Calculated properties

Ag₃NSeO₃ in R3c, #161 by DD-r²SCANH with spin-orbit coupling → calculated band gap 2.62 eV
YNiNbO₅ in C2/m, #12 by r²SCAN+U → calculated band gap 3.10 eV
MnInF₃ in P2₁3, #198 by r²SCANh → calculated band gap 3.63 eV
Fe₂SiO₅ in I4₁/amd, #141 by HSE06 → calculated band gap 2.55 eV